DFT results

Within DFT-PBEsol, the InGaBAs3(11-20) surface (space group P3m1) (7.8 Å film) is found to have an IP of 4.98 eV.